Formula	Space group	Case	Method	Remark	Result
Ba₂V₃O₉	P2₁	-	PBEsol+DMFT	-	largest lasting moment of a d shell in the paramagnet 0.993 μB; largest instantaneous moment of a d shell 1.578 μB
HfRu₂Ge	Fm3̄m	-	PBEsol+DMFT	-	largest lasting moment of a d shell in the paramagnet 0.026 μB; largest instantaneous moment of a d shell 1.434 μB
TaFeGe	P63mc	(11-20) surface, 6.1 Å film	PBEsol+DMFT	-	largest lasting moment of a d shell in the paramagnet 2.008 μB; largest instantaneous moment of a d shell 2.441 μB
Rb2MnHgCl6	I4/mmm	Br substituting for Cl, 1 in 18	PBEsol+DMFT	not the ground state	largest lasting moment of a d shell in the paramagnet 4.793 μB; largest instantaneous moment of a d shell 4.815 μB
AgTl2CrCl6	C2/m	neutral Cr interstitial, 30-atom cell	PBEsol+DMFT	-	largest lasting moment of a d shell in the paramagnet 3.932 μB; largest instantaneous moment of a d shell 4.002 μB
ScPd₅Te	P4/mmm	-	PBEsol+DMFT	-	largest lasting moment of a d shell in the paramagnet 0.017 μB; largest instantaneous moment of a d shell 0.669 μB
CrCo2	Cmcm	(001) surface, 3.9 Å film	PBEsol+DMFT	-	largest lasting moment of a d shell in the paramagnet 0.669 μB; largest instantaneous moment of a d shell 2.276 μB; mass enhancement of the quasiparticles 1.736
Zr₂VMnGe₂	P4̄m2	(001) surface, t_film = 14.1 Å	PBEsol+DMFT	-	largest lasting moment of a d shell in the paramagnet 1.529 μB; largest instantaneous moment of a d shell 2.458 μB; mass enhancement of the quasiparticles 1.805
Sc₃FeC₄	Immm	-	PBEsol+DMFT	-	largest lasting moment of a d shell in the paramagnet 0.493 μB; largest instantaneous moment of a d shell 1.792 μB; mass enhancement of the quasiparticles 1.409
MnCoNi₂	P4/mmm	-	PBEsol+DMFT	-	largest lasting moment of a d shell in the paramagnet 3.383 μB; largest instantaneous moment of a d shell 3.580 μB
Zr₃Cr₂N₅	C2/m	neutral Zr vacancy (site 1 of 2), simulation box of 30 atoms	PBEsol+DMFT	-	largest lasting moment of a d shell in the paramagnet 2.583 μB; largest instantaneous moment of a d shell 2.878 μB
RbMo₃S₃	P6₃/m	substitutional Mn on the Mo site, 16.7% Mn doping	PBEsol+DMFT	-	largest lasting moment of a d shell in the paramagnet 1.457 μB; largest instantaneous moment of a d shell 2.360 μB
NiBiTe	Pmn21	-	PBEsol+DMFT	-	largest lasting moment of a d shell in the paramagnet 0.102 μB; largest instantaneous moment of a d shell 0.984 μB; mass enhancement of the quasiparticles 1.219
Zr₂Fe₃Si	P6₃/mmc	(101̄0) surface, t_film = 8.5 Å	PBEsol+DMFT	-	largest lasting moment of a d shell in the paramagnet 2.134 μB; largest instantaneous moment of a d shell 2.474 μB
CsCrSe₂	R3̄m	neutral Cs vacancy, simulation box of 52 atoms	PBEsol+DMFT	-	largest lasting moment of a d shell in the paramagnet 3.284 μB; largest instantaneous moment of a d shell 3.480 μB
VRh	P4/mmm	-	PBEsol+DMFT	-	largest lasting moment of a d shell in the paramagnet 0.376 μB; largest instantaneous moment of a d shell 1.921 μB
Ti2ZrMoSe8	-	sheet	PBEsol+DMFT	-	largest lasting moment of a d shell in the paramagnet 1.415 μB; largest instantaneous moment of a d shell 2.196 μB
PdZnF₄	I4̄	neutral Pd vacancy, simulation box of 24 atoms	PBEsol+DMFT	-	largest lasting moment of a d shell in the paramagnet 0.999 μB; largest instantaneous moment of a d shell 1.207 μB
Mg4NiO5	C2/m	(100) surface, 12.8 Å film	PBEsol+DMFT	-	largest lasting moment of a d shell in the paramagnet 1.888 μB; largest instantaneous moment of a d shell 1.917 μB
Ir₃Co	Pmmm	substitutional Ru on the Co site, 25% Ru doping	PBEsol+DMFT	-	largest lasting moment of a d shell in the paramagnet 0.492 μB; largest instantaneous moment of a d shell 1.564 μB
BaCoO₂	P3₁21	-	PBEsol+DMFT	-	largest lasting moment of a d shell in the paramagnet 2.837 μB; largest instantaneous moment of a d shell 2.869 μB
HfFeB₄	Cmmm	substitutional S on the B site (site 2 of 3), 1 out of 16	PBEsol+DMFT	-	largest lasting moment of a d shell in the paramagnet 0.276 μB; largest instantaneous moment of a d shell 1.687 μB
TaV₄S₈	C2/m	-	PBEsol+DMFT	-	largest lasting moment of a d shell in the paramagnet 1.567 μB; largest instantaneous moment of a d shell 2.251 μB; mass enhancement of the quasiparticles 3.464
Y₄FeZn₃	P4/mmm	-	PBEsol+DMFT	-	largest lasting moment of a d shell in the paramagnet 1.769 μB; largest instantaneous moment of a d shell 2.295 μB